DFT results

Crystal	Symmetry	System	Functional	Remark	Result
the reactant complex of the gas-phase oxygen transfer Rh(acac) + N2O → RhO(acac) + N2	-	triplet; acac: acetylacetonate	PBE0-D3(BJ)//ωB97X-D3(BJ)	not checked against measurements; a ground state's spin is unsure	H − H(separated reactants) at 298 K -79.6 kJ/mol
an N vacancy with added 2 F near the interface of Al2O3 on GaN(0001)	-	1.5 Å into the GaN from interface 1, the Ga face, (0001), of GaN against Al2O3	r²SCAN	one site in one model; the defect moves or rebonds away from this site; includes a wider rearrangement of the stack; not checked against measurements	binding energy (positive if bound) relative to 2 separate atoms of interstitial F 5.1 Å into the GaN (Fermi level at the VBM of GaN) 7.19 eV; binding energy (positive if bound) relative to 2 separate atoms of interstitial F 5.1 Å into the GaN (Fermi level at mid-gap of GaN) 7.26 eV; binding energy (positive if bound) relative to 2 separate atoms of interstitial F 5.1 Å into the GaN (Fermi level at the CBM of GaN) 4.90 eV
ZrO2 + 6.25 at.% Y (cation basis), orthorhombic Pbca, antipolar, with 1.56% of O sites empty to balance the dopant charge	-	lattice-matched to the polar phase's (111) plane under +2% biaxial strain, own minimum-energy orientation, cation disorder from a single Zr30Y2O63 SQS	r2SCAN+rVV10	-	effective coordination number of Y 6.4; d_mean(Y), bond length 2.280 Å; effective coordination number of Zr 6.7; d_mean(Zr), bond length 2.159 Å; effective coordination number of O 3.4; d_mean(O), bond length 2.163 Å
cyclo[CCH(O)CH2CH2CHCHCH2CH2]_ad + O_ad → cyclo[CCH(O)CH2CH2CCHCH2CH2]_ad + OH_ad on the (111) surface of Ir	-	-	rev-vdW-DF2	-	carbon-hydrogen distance in the activated complex (bond being broken) 1.38 Å; r(H···O) of the newly forming bond in the transition structure 1.31 Å; rigid-slab imaginary frequency at the first-order saddle point, given as a positive number 1600 cm⁻¹; q_Bader(ads) at the TS -1.18 e; ΔE_ZPE‡ for the forward reaction -0.16 eV
oxygen vacancy in 1:2:1 amorphous In-Ga-Zn oxide (In:Ga:Zn cation ratio)	-	simulation cell of 171 atoms, sample ID 1	DD-PBE0 + transition-state theory with r2SCAN prefactors	a learned potential made the glass; not checked against measurements	common logarithm of the defect's diffusion coefficient in cm² s⁻¹, charge state +2, 100 °C -21.9; common logarithm of the defect's diffusion coefficient in cm² s⁻¹, charge state +2, 200 °C -17.3; common logarithm of the defect's diffusion coefficient in cm² s⁻¹, charge state +2, 300 °C -14.4; common logarithm of the defect's diffusion coefficient in cm² s⁻¹, charge state +2, 400 °C -12.3
β-Si3N4(0001) with 6.0 NH2 and 6.0 NH per nm²	-	band of the wag of NH2 bonded to Si (3 modes per cell), 1.5 nm² cell	r2SCAN+rVV10	less sure, as it couples to atoms that were held	participation of the named motion in the band 52 %
anatase TiO2	I4_1/amd	V_Ti defect, charge -1, spin 1/2, about Cs symmetry, nucleus: Ti with 6 O at 1.85 to 2.04 Å, 2.04 Å from the atom with the most spin	r2SCAN on HSE06 geometries	this charge is never the stable one; the state is in doubt	⁴⁷Ti quadrupolar coupling constant 47.7 MHz; ∫(ρ↑ − ρ↓) dV over the atom's Voronoi cell -0.019 electrons
amorphous InGaZnO4 (cooled at 3 K/ps)	-	Zn atom (bonded to 4 O at 1.90 to 2.06 Å), defect-free, quenched sample 5	HSE06 on r2SCAN geometries	such values missed their lab check; a learned potential made the glass	C_Q(⁶⁷Zn) -17.6 MHz
bare W(110)	-	inhibitor layer of trichloro(propyl)silane (bound by Si(nPr)Cl3 → SiC3H7* + 3 Cl*), 1.48 nm² cell	rev-vdW-DF2//r2SCAN+rVV10	r2SCAN+rVV10 missed its lab check on layers' densities and losses; its electronic state is in doubt	differential reaction energy per molecule between coverages of 1.3 and 2 nm⁻² -3.39 eV
RuAl	Pm-3m	Mn diffusing by the vacancy mechanism, replacing ruthenium, with a ruthenium-site vacancy as its partner	PBEsol on r2SCAN geometries	not checked against measurements	solute–vacancy binding enthalpy at 0 K (positive when the pair is bound) 0.05 eV
CH3N(CH2)CH2CH2N(CH3)CH3(a) → CH3N(CH2)CH2CHN(CH3)CH3(a) + H(a) on CoSi(100)-Co/Si	-	-	rev-vdW-DF2	-	carbon-hydrogen distance in the activated complex (bond being broken) 1.67 Å; rigid-slab imaginary frequency at the first-order saddle point, given as a positive number 693 cm⁻¹; q_Bader(ads) at the TS -0.42 e; ΔE_ZPE‡ for the forward reaction -0.22 eV
N dangling bond bonded to two Si, close to the interface of Si3N4 on polar GaN faces	-	1.8 Å into the amorphous Si3N4 from interface 2, the N face, (000-1), of GaN against Si3N4, total charge +1, reaction: among the atoms of N-H + H on an anion, a step that breaks N-H, N-Si and N-H and forms N-H, N-Si and N-H	HISS + transition-state theory with a kT/h prefactor	one path at one site in one model; a more direct path may be much lower; more than one step, with one saddle converged; not checked against measurements	decadic logarithm of the forward rate constant in 1/s, corrected for zero-point energy, at 125 °C -10.8; decadic logarithm of the forward rate constant in 1/s, corrected for zero-point energy, at 400 °C -0.9; zero-point-corrected log10 of the reverse reaction rate in s⁻¹ at 125 °C -20.8; zero-point-corrected log10 of the reverse reaction rate in s⁻¹ at 400 °C -6.8